crystal; symmetry; system; theory; remark; result
AlAs:Ge (F-43m, [Ge] = 1.4×10²¹ cm⁻³, 6.25% of the As sublattice); -; neutral dopants on a regular lattice, r2SCAN cell of the dopant-free crystal, SOC off; HSE06 on r²SCAN geometries; not checked against measurements; "doping shift ΔE_v of the lowest-energy component of the split VB edge -0.530 eV; SW of the lowest VBM sublevel 16 %; doping-induced shift of the second-lowest sublevel of the split valence band edge 0.293 eV; Bloch spectral weight of the second level of the split VBM in order of increasing energy 83 %"
the aqueous equilibrium [Rh(H2O)6]³⁺ + C2H4NO2⁻ ⇌ [Rh(C2H4NO2)(H2O)4]²⁺ + 2 H2O; -; ligand, in any protonation state: glycinate; PBE0-D3(BJ)/SMD//B3LYP-D4 with 12 explicit outer waters; "the same calculation in ωB97M-V/SMD missed its lab check; the method's mean absolute error on like measurements is 3.3 log units; a structure keeps a stray imaginary mode"; lg K for complex formation at 25 °C 19.2
cubic indium monophosphide; #216; Si–Cd defect pair (Si(In)–Cd(In)), charge 0, atom: P with 1 Si at 2.26 Å, 2 In at 2.60 Å and 1 Cd at 2.61 Å, 2.3 Å from the defect; HSE06 ΔSCF on r²SCAN geometries; "such values missed their lab check, which had only other elements; one k-point can split like atoms by about 0.3 eV"; change in phosphorus 2p binding energy from its perfect-crystal value 0.19 eV
amorphous indium gallium zinc oxide with an atomic ratio of In:Ga:Zn = 1:4:1; -; "Zn atom (bonded to 4 O; 3.67 Å from the defect) at an O vacancy (charge +2; the missing O was bonded to 2 In and 1 Ga; nearest metals In at 2.3 Å, Ga at 2.7 Å, In at 2.8 Å, Ga at 3.1 Å and Ga at 3.3 Å)"; HSE06 on r²SCAN geometries; "such values missed their lab check; a learned potential made the glass"; ⁶⁷Zn quadrupolar coupling constant C_Q 28.2 MHz
CH3OH* → CH2OH* + H* on Mo(110) precovered with 3.6 PF3/nm²; -; supercell area of 1.12 nm²; r²SCAN+rVV10//rev-vdW-DF2; not checked against measurements; energy change of the surface reaction, each species adsorbed on its own -0.46 eV
alpha-quartz silicon(IV) oxide; #154; Sn–S defect pair (Sn(Si)–S(O)), total magnetic moment 1 μB for q = +3 and 0 μB for q = +2, metastable configuration at q = +3; r2SCAN; "it has rearranged away from the named sites; one charge is never the lowest (negative U); an unsure charge correction; one charge would lose its carrier to a band"; "ΔQ (+3/+2) 3.80 amu^½ Å; largest single-atom relaxation between charge states +3 and +2 0.32 angstrom"
clean Ir(111) surface; -; "N atom (bonded to 2 C and Ta, and to Ir of the surface; one of 2 alike) of intact adsorbed Ta(NtBu)(NEt2)3, surface coverage 0.63 nm⁻²"; r²SCAN ΔSCF on r²SCAN+rVV10 geometries; not checked against measurements; "core-level N 1s binding-energy shift (relative to N bonded to 2 C and Ta in gaseous Ta(NtBu)(NEt2)3, after adding the adsorbate-free surface's work function) 0.73 eV; initial-state part of the N 1s shift (relative to N bonded to 2 C and Ta in gaseous Ta(NtBu)(NEt2)3, after adding the adsorbate-free surface's work function) 3.03 eV; final-state (screening) part of the N 1s shift (relative to N bonded to 2 C and Ta in gaseous Ta(NtBu)(NEt2)3, after adding the adsorbate-free surface's work function) -2.30 eV"
monoclinic gallium sesquioxide; -; Li–Be defect pair (Li(Ga)–Be(Ga)), charge -2, spin 1/2, on the Ga site with 4 O at a mean 1.84 Å and the Ga site with 6 O at a mean 2.00 Å, about C1 symmetry, nucleus: O with 1 Be at 1.66 Å and 2 Ga at 1.93 Å, 2.6 Å from the atom with the most spin; PBEsol on HSE06 geometries; -; "¹⁷O isotropic hyperfine coupling constant -4.13 MHz; ¹⁷O dipolar hyperfine coupling T (A∥ = a_iso + 2T) -12.7 MHz; oxygen-17 quadrupole coupling constant (QCC) 4.09 MHz; site spin magnetisation (Voronoi-cell integration) 0.080 electrons"
IrF6 adsorbed on Si-terminated IrSi(011) (b < a < c) precovered with 5.1 F nm⁻²; -; supercell area of 1.57 nm²; rev-vdW-DF2; "this method missed its lab check on clean surfaces; an adsorbed state may be short-lived; it may split as it lands"; shift in adsorption energy vs. the clean surface (positive if weaker) 3.06 eV
monoclinic zirconium(IV) oxide; -; Ag at the Zr position (Ag(Zr)), spin-polarized, total moment 0 μB at charge state -1 and 1 μB at charge state -2; HSE06; such energies were too low in their lab check; "vertical emission energy for radiative electron capture at charge state -1 2.01 eV; vertical optical transition energy for electron ionization at q = -2 4.38 eV"
Ta-on-W substitutional defect in suspended monolayer 2H-WSe2 subjected to 4% equibiaxial tension; -; -; r²SCAN+rVV10; such values missed their lab check; "(+/0) defect level above the top of the valence band -0.26 eV; (+/0) defect level below the bottom of the conduction band 1.37 eV; absolute (+1/0) transition level (vacuum level = 0) -5.66 eV; (0/−) defect level above the top of the valence band 0.46 eV; (0/−) defect level below the bottom of the conduction band 0.66 eV; absolute (0/-1) transition level (vacuum level = 0) -4.95 eV"
interstitial Si near the interface of HfO2/SiO2 on Si(001); -; 1.7 Å into the amorphous SiO2 from interface 2, the first interface of SiO2 with HfO2, bonded to 2 O at charge +2, bonded to 3 O + 1 Si at charge 0; HSE06; "one site in one model; one charge is only metastable; includes a wider rearrangement of the stack; the defect moves or rebonds away from this site; not converged with the cell's size; this method missed its lab check; includes rebonding"; ΔQ (+1/0) 26.8 amu^½ Å
gold dialuminide (AuAl2); #225; Mg diffusion via vacancies, Al-site substitutional–vacancy pair, vacancy also on the Al site; RPBE on r²SCAN geometries; "not checked against measurements; activation energies built on it missed their lab check"; "migration barrier in all three dimensions 0.95 eV; highest transition-state energy among the impurity hops, referenced to the ground-state impurity–vacancy complex 0.61 eV"
Ni(CH2CHCH2)Cp adsorbed on Ni/Si-terminated NiSi(111) precovered with 1.9 (Cp) per nm²; -; supercell area of 1.54 nm²; rev-vdW-DF2; -; "d(Ni_ads–Si_surf), shortest 2.31 angstrom; d(C_ads–Si_surf), shortest 1.94 angstrom; length of the longest Ni-C bond within the adsorbed species 2.25 angstrom; r_max(C–C), adsorbate-internal bonds 1.50 angstrom"
copper dialuminide (CuAl2); #140; Ti_Al-N_i pair, θ phase, supercell of 96 sites, pair separation 3.74 Å, 1 common host neighbour, N coordinated by 4 Al; r2SCAN; not checked against measurements; binding energy of the complex (positive if association is favoured) 0.015 eV
SiO2 on Si3N4; -; "added Si atom (bonded to 3 N at 1.76 to 1.79 Å and 1 Si at 2.40 Å; 6.6 Å into the amorphous Si3N4 from the interface) at interstitial Si (charge 0; 6.6 Å into the amorphous Si3N4 from the interface) in a stack"; r²SCAN ΔSCF on HSE06 geometries; "atoms' shifts narrowly missed their lab check; one small model of the interface; includes a wider rearrangement of the stack; a bond of the stack has broken; the frozen core made Si's shifts 12% too large in test molecules"; ΔE_B(Si 2p) referenced to the average line position inside the a-Si3N4 layer without the defect -1.42 eV
NH adsorbed on Ru(10-15) precovered with 8.9 NH per nm²; -; 1.35 nm² cell; rev-vdW-DF2; the layer rearranges into a higher form than its reference, and a lower one may exist; "total net Bader charge summed over the adsorbate atoms -0.70 e; adsorption-induced work function shift Δφ -0.09 eV; upper end of the adsorbate's harmonic vibrational spectrum 3331 cm-1"
CH2C(OH)CHCO(ads) → CH2C(O)CHCO(ads) + H(ads) on the Rh(100) surface; -; -; optB88-vdW//rev-vdW-DF2; the same calculation in rev-vdW-DF2 missed its lab check; "reaction barrier measured from the adsorbed reactant 0.48 eV; apparent activation energy relative to the gas-phase reactant -2.88 eV"
a-In-Ga-O (cation ratio In:Ga = 2:1); -; "O atom (bonded to 3 In and 1 Ga; 2.97 Å from the defect) at an O vacancy (charge +2; the missing O was bonded to 2 In and 1 Ga; nearest metals In at 2.2 Å, In at 2.2 Å, Ga at 2.9 Å, In at 3.1 Å and Ga at 3.2 Å)"; HSE06 on r²SCAN geometries; "such values missed their lab check; a learned potential made the glass"; ¹⁷O quadrupole coupling constant (C_Q) -1.33 MHz
aqueous [Ru(C2H3N3)2(OH)(H2O)3]²⁺; -; "octahedral, doublet, ligand bound by 2 ring N, protonated at ring N ×2; ligand, in any protonation state: 1,2,4-triazole"; ωB97M-V/SMD//B3LYP-D4 with 12 explicit outer waters; -; sum of IAO charges on the outer-shell water molecules 0.37 e
diffusion of the Mo self-interstitial along the coincidence interface of tetragonal MoSi2(110) with N-terminated TiN(111); -; matched at 4:9 surface cells, rotated by 0.1°, TiN strained by 0.9% and 0.6%; PBEsol; "the same calculation in r2SCAN missed its lab check; an idealized interface"; "barrier height for diffusive migration along [-111] 3.24 eV; migration activation energy in-plane, at right angles to [-111] 3.24 eV; lowest-direction migration energy relative to bulk 2.00 eV; migration barrier in the easiest direction minus the bulk's, plus the segregation energy -6.29 eV"
zinc on the hafnium site near the interface of a-HfO2 on a-InGaZn4O7; -; at a depth of 1.0 Å in amorphous HfO2 from interface 2, 7-fold coordinated by O; HSE06; one site in one model; "spin-only total magnetic moment of the supercell, charge state -2 0.00 μB; shortest bond distance from the Zn atom, to a neighbouring O, charge state -2 2.012 angstrom; IAO partial charge on Zn (charge state -2) 1.51 e"
shorted thin-film capacitor of wurtzite-structured Al0.75Y0.25N(0001) with Hf-terminated HfN(111) as top and bottom electrodes; -; single-domain ordered alloy film of 8 cation planes, less abundant cation in zigzag chains, atomically sharp contacts to rock-salt HfN strained to the film, first plane at the interface P points away from; r²SCAN+rVV10; not checked against measurements; "PDOS of cation plane 1 at the Fermi level 0.053 per eV per cation; PDOS of cation plane 2 at the Fermi level 0.0037 per eV per cation; PDOS of cation plane 3 at the Fermi level 0.00069 per eV per cation; PDOS of cation plane 4 at the Fermi level 8.2e-05 per eV per cation; PDOS of cation plane 5 at the Fermi level 0.00010 per eV per cation; PDOS of cation plane 6 at the Fermi level 0.00093 per eV per cation"
polar o-HfO2 with 6.25% of the cations replaced by Mg and 3.12% of the O sites left vacant as compensation; -; (111) film, -2% biaxial strain, Hf30Mg2O62 SQS cell, homogeneous polarization switching with polar and spacer layers interchanged; PBEsol; "the same calculation in r2SCAN+rVV10 missed its lab check; real films switch at far lower fields"; "intrinsic coercive field for forward switching, from the steepest slope of the energy path 10.0 MV/cm; intrinsic coercive field from the maximum slope of the switching path, backward 3.2 MV/cm"
zinc-blende gallium monoarsenide; #216; Ta at the Ga position (Ta(Ga)), spin-polarized, total moment 1 μB at charge state +1 and 2 μB at charge state 0; HISS; this method missed its lab check; "(+/0) defect level above the top of the valence band 0.62 eV; (+/0) defect level below the bottom of the conduction band 1.09 eV"
amorphous indium gallium zinc oxide with an atomic ratio of In:Ga:Zn = 3:1:2; -; "Zn atom (bonded to 4 O; 2.96 Å from the defect) at an O vacancy with one H 2.8 Å away (charge -1; as H on metal; the missing O was bonded to 1 In, 1 Ga and 2 Zn; the metals nearest to the vacant site are Ga at 1.5 Å, In at 1.8 Å, Zn at 2.7 Å, Zn at 2.9 Å and Zn at 3.0 Å)"; r2SCAN; "not checked against measurements; a learned potential made the glass; it may ionize in a larger cell; metals trap two of the electrons, and in HSE06 such forms are almost never as stable as charge +1; without the cell's charged background, about 0.2 eV higher per unit of positive charge; with the core hole its sign may differ"; "initial-state ΔBE(Zn 1s) vs. the Zn mean in the defect-free film 0.05 eV; initial-state Zn 1s core-level binding energy shift relative to the same atom in the defect-free structure 0.25 eV"
zinc-blende cadmium(II) telluride; -; Tc at the Cd position (Tc(Cd)), spin-polarized, total moment 4 μB at charge state +1 and 5 μB at charge state 0; HISS; "the spin is unsure; this method missed its lab check"; "(+/0) defect level above the top of the valence band 0.04 eV; (+/0) defect level below the bottom of the conduction band 1.81 eV"
ordered Ga0.25Al0.75P; #215; Ni at the Ga position (Ni(Ga)), ordered alloy; DD-RSH-CAM; -; "closest nickel–phosphorus distance, charge state 0 2.38 angstrom; displacement of Ni from the lattice site in charge state 0 0.04 angstrom; closest nickel–phosphorus distance, charge state -1 2.39 angstrom; displacement of Ni from the lattice site in charge state -1 0.09 angstrom"
SiH3CH3* on the Si-terminated hexagonal MoSi2(10-11) surface; -; -; optB88-vdW//rev-vdW-DF2; the same calculation in rev-vdW-DF2 missed its lab check on binding energies; "harmonic Gibbs free energy of adsorption at 10 Pa and 200 °C 0.65 eV; harmonic Gibbs free energy of adsorption at 10 Pa and 300 °C 0.85 eV; harmonic Gibbs free energy of adsorption at 10 Pa and 400 °C 1.06 eV"
ZnF2(110) with a single extra ZnF2 formula unit; -; ligand transfer F* + TiCl4 → Cl* + TiFCl3, which hands Cl to the added Zn atom (originally bonded to 5 F), 1.65 nm² supercell; r²SCAN+rVV10; not checked against measurements; "adsorption energy of the reactant in the initial state, negative when bound -1.76 eV; ΔE from separated reactants to adsorbed products, prior to desorption -1.27 eV; ΔE (separated reactants → separated products, most stable surface structure found) -0.62 eV"
gaseous As(SH)2; -; name: bis(sulfanyl)arsenic; G0W0@ωB97X-D3(BJ)//ωB97X-D3(BJ); not checked against measurements; "BE of occupied level 7 (levels counted from the highest, degeneracies grouped) 11.4 eV; BE of occupied level 8 (levels counted from the highest, degeneracies grouped) 12.3 eV; BE of occupied level 9 (levels counted from the highest, degeneracies grouped) 13.8 eV; BE of occupied level 10 (levels counted from the highest, degeneracies grouped) 14.7 eV; BE of occupied level 11 (levels counted from the highest, degeneracies grouped) 17.9 eV; BE of occupied level 12 (levels counted from the highest, degeneracies grouped) 18.6 eV"
clean Pt(111) surface; -; Cl atom (bonded to 3 Pt of the surface) of reacted HCl (split into Cl (on Pt) and H (on Pt)), surface coverage 0.94 nm⁻²; r²SCAN ΔSCF on r²SCAN+rVV10 geometries; "not checked against measurements; other products may be lower"; "Cl 2p3/2 binding energy shift relative to Cl bonded to H in gas-phase HCl (work function of the adsorbate-free surface added) -3.15 eV; Cl 2p3/2 BE shift, initial-state part (adsorbate-free surface WF added, reference: Cl bonded to H in gas-phase HCl) 1.73 eV; Cl 2p3/2 BE shift due to final-state effects, referenced to Cl bound to H in HCl vapor (WF of the adsorbate-free surface added to the BE) -4.88 eV"